Simulation summary

AlGa2P2Sb (P3m1) was studied in DFT-HSE06, where its theoretical smallest direct gap equals 0.731 eV.
Within vdW-DF-C09, AlGa5N6 (Cm) is found to have a theoretical smallest direct gap of 2.160 eV.
GaN (Fmm2) (at 1.5 GPa) was studied in optB88-vdW, where its theoretical smallest direct gap equals 1.452 eV. In experiments on GaN (P63mc) at ambient pressure, the band gap is 3.4 eV (bulk).
Within DFT-r2SCAN, SnSe (F-43m) (remark: doubtful: the gap is so narrow that the bands may be crossed or inverted) is found to have a theoretical smallest direct gap of 0.735 eV. Measurements on SnSe (Pnma) find a smallest direct gap of 1.3 eV (bulk).
Within HSE06@PBE, Al2GaInP4 (P-42m) (-1.2% uniaxial strain along [001]) is found to have a theoretical smallest direct gap of 2.366 eV.
Within r2SCANh, NbSbO5 (Cc) is found to have a theoretical smallest direct gap of 3.384 eV.
Within PBEsol0, B2NP (P3m1) is found to have a theoretical smallest direct gap of 2.619 eV.
Within HSE06@PBE, a sheet of GeBiSbTe4 (+1% biaxial strain in its plane) is found to have a theoretical smallest direct gap of 0.875 eV.
Mo2W2S7Se (Pm) (-1.6% biaxial strain in the (001) plane) was studied in GFN1-xTB (tight binding) (remark: doubtful: it relaxed to a cell whose proportions differ from the given one's by over 8%), where its theoretical smallest direct gap equals 1.606 eV.
Al4PAs2Sb (Amm2) was studied in PBE0, where its theoretical smallest direct gap equals 2.173 eV.
Sc2Ge2Te5 (P-3m1) was studied in PBEsol0, where its theoretical smallest direct gap equals 1.699 eV.
Within DFT-PBEsol, GeSc2SeTe3 (Imm2) (-0.8% uniaxial strain along [010]) (remark: doubtful: the gap is so narrow that the bands may be crossed or inverted) is found to have a theoretical smallest direct gap of 0.102 eV.
ordered K2Se0.25S0.75 (Pm-3m) was studied in DFT (LDA), where its theoretical smallest direct gap equals 1.982 eV.
BaTiO3 (Amm2) (+2.4% biaxial strain in the (100) plane) was studied in DFT-PBE, where its theoretical smallest direct gap equals 3.272 eV. Measurements on unstrained BaTiO3 (P4mm) find a smallest direct gap of 3.05 eV (298 K, optical absorption).
Within DFT-HSE06, zinc-blende InP (F-43m) (-1% uniaxial strain along [111]) is found to have a theoretical smallest direct gap of 1.260 eV. Measurements on unstrained InP (cubic, F-43m) find a band gap of 1.34 eV (293 K).
MgSe (R3m) was studied in DFT-PBE, where its theoretical smallest direct gap equals 2.545 eV. As measured, MgSe (zinc blende, F-43m) has a band gap of 4.05 eV (300 K).